Computed values

Calculations on AlGaSb2 [R3m] (-1% (0001) biaxial strain) with DFT-PBEsol yield a volume of 29 Å³/atom.